## ZrTaRu2 (Fm-3m)
DFT (r2SCAN) results
average distance an electron travels between collisions at 300 K: 4.727 nm

## Ta2WRu (Fm-3m)
DFT (PBEsol) results
average distance an electron travels between collisions at 300 K: 30.83 nm